## P42/mnm FeF2(110) on Fd-3m C(111)
r2SCAN+rVV10 results
minimum atom–atom distance between film and substrate: 1.43 Å

## cubic La2O3(110) covered by orthorhombic CaH2(011)
r2SCAN+rVV10 results
work of separation per unit area: 1.37 J/m²
minimum atom–atom distance between film and substrate: 2.27 Å
interface dipole Δ: 1.67 eV